Calculated properties

crystal; system; theory; minimum Al–Ru bond length [Å]; largest bond length d(Al–Ru) [Å]; shortest Al–Al bond length [Å]; length of the longest aluminum–aluminum bond [Å]; substrate–adsorbate bond distance d(Al–F) [Å]
bare RuAl (110) substrate; "surface Al atom (bonded to 6 Ru and 3 Al, and to F of the adsorbate; 0.1 Å above the adsorbate-free surface's top heavy atom) beside intact adsorbed TaF5, coverage 1.00 per nm²"; r2SCAN+rVV10; 2.62; 2.63; 2.99; 3.00; 1.84